{"formula": "fluorinated monoclinic HfO2(-111), with 18.3 F per nm²", "case": "one impact of a neutral 25 eV Br atom, incident along the normal, on a line that passes 1.14 Å from F 1.0 Å above the top and 1.30 Å from Hf 0.5 Å below the top, slab at 0 K, at the moment of the greatest force on the projectile", "xc": "r²SCAN", "remark": "not checked against measurements; one trajectory, not a mean", "potential energy with respect to the substrate at rest and the projectile at infinite separation [eV]": 11.48}